bismuth magnesium oxide (Bi4MgO9) (P2/c) by r2SCAN -> vibrational free energy at 50 K 55 meV per atom, vibrational free energy at 100 K 52 meV per atom, vibrational free energy at 200 K 39 meV per atom, vibrational free energy at 298 K 18 meV per atom, vibrational free energy at 600 K -86 meV per atom, vibrational free energy at 1000 K -280 meV per atom
bismuth tin telluride (Bi4SnTe7) (P-3m1) by r2SCAN+rVV10 -> vibrational free energy at 50 K 13 meV per atom, vibrational free energy at 100 K 4 meV per atom, vibrational free energy at 200 K -31 meV per atom, vibrational free energy at 298 K -77 meV per atom, vibrational free energy at 600 K -265 meV per atom, vibrational free energy at 1000 K -573 meV per atom
double perovskite NaLa2RuO6 by r2SCAN -> vibrational free energy at 50 K 58 meV per atom, vibrational free energy at 100 K 56 meV per atom, vibrational free energy at 200 K 45 meV per atom, vibrational free energy at 298 K 26 meV per atom, vibrational free energy at 600 K -70 meV per atom, vibrational free energy at 1000 K -254 meV per atom
Pb2HgO2I2 (C2/m) by r2SCAN+rVV10 -> vibrational free energy at 50 K 27 meV per atom, vibrational free energy at 100 K 19 meV per atom, vibrational free energy at 200 K -10 meV per atom, vibrational free energy at 298 K -49 meV per atom, vibrational free energy at 600 K -213 meV per atom, vibrational free energy at 1000 K -488 meV per atom
Cs3Re3S4I4 (Fm-3m) by r2SCAN+rVV10 -> vibrational free energy at 50 K 27 meV per atom, vibrational free energy at 100 K 20 meV per atom, vibrational free energy at 200 K -8 meV per atom, vibrational free energy at 298 K -46 meV per atom, vibrational free energy at 600 K -205 meV per atom, vibrational free energy at 1000 K -475 meV per atom
lithium carbide (Immm) by r2SCAN -> vibrational free energy at 50 K 85 meV per atom, vibrational free energy at 100 K 84 meV per atom, vibrational free energy at 200 K 78 meV per atom, vibrational free energy at 298 K 65 meV per atom, vibrational free energy at 600 K -11 meV per atom, vibrational free energy at 1000 K -165 meV per atom
manganese carbide (Mn2C) (Pnnm) by r2SCAN -> vibrational free energy at 50 K 63 meV per atom, vibrational free energy at 100 K 62 meV per atom, vibrational free energy at 200 K 53 meV per atom, vibrational free energy at 298 K 36 meV per atom, vibrational free energy at 600 K -52 meV per atom, vibrational free energy at 1000 K -224 meV per atom
BaAs2O6 (P-31m) by r2SCAN -> vibrational free energy at 50 K 76 meV per atom, vibrational free energy at 100 K 75 meV per atom, vibrational free energy at 200 K 66 meV per atom, vibrational free energy at 298 K 52 meV per atom, vibrational free energy at 600 K -27 meV per atom, vibrational free energy at 1000 K -186 meV per atom
AgPtF6 (P-1) by r2SCAN -> vibrational free energy at 50 K 51 meV per atom, vibrational free energy at 100 K 47 meV per atom, vibrational free energy at 200 K 32 meV per atom, vibrational free energy at 298 K 8 meV per atom, vibrational free energy at 600 K -104 meV per atom, vibrational free energy at 1000 K -310 meV per atom
strontium ruthenium oxide (Sr2Ru7O18) (P-1) by r2SCAN -> vibrational free energy at 50 K 68 meV per atom, vibrational free energy at 100 K 67 meV per atom, vibrational free energy at 200 K 59 meV per atom, vibrational free energy at 298 K 43 meV per atom, vibrational free energy at 600 K -40 meV per atom, vibrational free energy at 1000 K -205 meV per atom
Ca3SbP (Pnma) by r2SCAN+rVV10 -> vibrational free energy at 50 K 29 meV per atom, vibrational free energy at 100 K 25 meV per atom, vibrational free energy at 200 K 3 meV per atom, vibrational free energy at 298 K -29 meV per atom, vibrational free energy at 600 K -170 meV per atom, vibrational free energy at 1000 K -416 meV per atom
Sr2Fe3O3S2 (Pbam) by r2SCAN -> vibrational free energy at 50 K 42 meV per atom, vibrational free energy at 100 K 40 meV per atom, vibrational free energy at 200 K 25 meV per atom, vibrational free energy at 298 K 0.0 meV per atom, vibrational free energy at 600 K -116 meV per atom, vibrational free energy at 1000 K -328 meV per atom
thallium indium disulfide-III (P63/mmc) by r2SCAN -> vibrational free energy at 50 K 25 meV per atom, vibrational free energy at 100 K 17 meV per atom, vibrational free energy at 200 K -9 meV per atom, vibrational free energy at 298 K -47 meV per atom, vibrational free energy at 600 K -206 meV per atom, vibrational free energy at 1000 K -476 meV per atom
raspite (PbWO4) (P21/c) by r2SCAN -> vibrational free energy at 50 K 62 meV per atom, vibrational free energy at 100 K 58 meV per atom, vibrational free energy at 200 K 44 meV per atom, vibrational free energy at 298 K 21 meV per atom, vibrational free energy at 600 K -84 meV per atom, vibrational free energy at 1000 K -279 meV per atom
Al2Te2Se (Imm2) by r2SCAN+rVV10 -> vibrational free energy at 50 K 33 meV per atom, vibrational free energy at 100 K 28 meV per atom, vibrational free energy at 200 K 6 meV per atom, vibrational free energy at 298 K -26 meV per atom, vibrational free energy at 600 K -165 meV per atom, vibrational free energy at 1000 K -409 meV per atom
Ag2Al2Te3Se (C2) by r2SCAN+rVV10 -> vibrational free energy at 50 K 26 meV per atom, vibrational free energy at 100 K 19 meV per atom, vibrational free energy at 200 K -7 meV per atom, vibrational free energy at 298 K -44 meV per atom, vibrational free energy at 600 K -200 meV per atom, vibrational free energy at 1000 K -468 meV per atom
A15 Ta3Sn by r2SCAN -> vibrational free energy at 50 K 23 meV per atom, vibrational free energy at 100 K 17 meV per atom, vibrational free energy at 200 K -7 meV per atom, vibrational free energy at 298 K -43 meV per atom, vibrational free energy at 600 K -197 meV per atom, vibrational free energy at 1000 K -461 meV per atom
bismuth gallium telluride (BiGaTe) (Pm) by r2SCAN+rVV10 -> vibrational free energy at 50 K 19 meV per atom, vibrational free energy at 100 K 10 meV per atom, vibrational free energy at 200 K -21 meV per atom, vibrational free energy at 298 K -63 meV per atom, vibrational free energy at 600 K -237 meV per atom, vibrational free energy at 1000 K -528 meV per atom
LaHfTaO6 (P-31c) by r2SCAN -> vibrational free energy at 50 K 63 meV per atom, vibrational free energy at 100 K 60 meV per atom, vibrational free energy at 200 K 49 meV per atom, vibrational free energy at 298 K 30 meV per atom, vibrational free energy at 600 K -64 meV per atom, vibrational free energy at 1000 K -245 meV per atom
V3SiC (Cmcm) by r2SCAN -> vibrational free energy at 50 K 66 meV per atom, vibrational free energy at 100 K 65 meV per atom, vibrational free energy at 200 K 58 meV per atom, vibrational free energy at 298 K 43 meV per atom, vibrational free energy at 600 K -38 meV per atom, vibrational free energy at 1000 K -201 meV per atom
Ba2SiSe2S2 (P21/m) by r2SCAN+rVV10 -> vibrational free energy at 50 K 32 meV per atom, vibrational free energy at 100 K 26 meV per atom, vibrational free energy at 200 K 3 meV per atom, vibrational free energy at 298 K -31 meV per atom, vibrational free energy at 600 K -177 meV per atom, vibrational free energy at 1000 K -428 meV per atom
cadmium zinc selenide (CdZn3Se4) (P-43m) by r2SCAN -> vibrational free energy at 50 K 26 meV per atom, vibrational free energy at 100 K 21 meV per atom, vibrational free energy at 200 K -2 meV per atom, vibrational free energy at 298 K -36 meV per atom, vibrational free energy at 600 K -184 meV per atom, vibrational free energy at 1000 K -440 meV per atom
Sm2SiO4Te (Pbcm) by r2SCAN -> vibrational free energy at 50 K 65 meV per atom, vibrational free energy at 100 K 62 meV per atom, vibrational free energy at 200 K 50 meV per atom, vibrational free energy at 298 K 30 meV per atom, vibrational free energy at 600 K -69 meV per atom, vibrational free energy at 1000 K -255 meV per atom
AgAlGeSe4 (I-4) by r2SCAN+rVV10 -> vibrational free energy at 50 K 30 meV per atom, vibrational free energy at 100 K 25 meV per atom, vibrational free energy at 200 K 2 meV per atom, vibrational free energy at 298 K -31 meV per atom, vibrational free energy at 600 K -176 meV per atom, vibrational free energy at 1000 K -427 meV per atom